First-principles data

Within DFT-PBE, tetragonal B2 Fe1 Ni1 (I-4m2, no. 119) (-3.6% biaxial strain in the (001) plane) is found to have an atomic volume of 7.7 Å3/atom.

Within PBE+D3(BJ), monoclinic Mo1 S3 Se5 W3 (Cm, no. 8) (+1.6% biaxial strain in the (100) plane) is found to have an atomic volume of 19.4 Å3/atom.

tetragonal Al1 La1 Mg1 O4 (I4mm, no. 107) was studied in DFT (LDA), where its atomic volume equals 11.5 Å3/atom.

Within PET-OMat-S (machine-learned potential), Co3Ni5Si3Ge (Pm) is found to have an atomic volume of 11.1 Å3/atom.